DFT results

We ran PET-OMat-S (machine-learned potential) on monoclinic InScTl₂Se₄ (P2/m) and found that its formation energy is -0.87 eV per atom.